Ga2LiRu(110) in Fm-3m, d_slab = 4.3 Å
functional: r²SCAN
remark: doubtful: it includes the strain energy of another functional's geometry
γ_surf: 1.00 J/m^2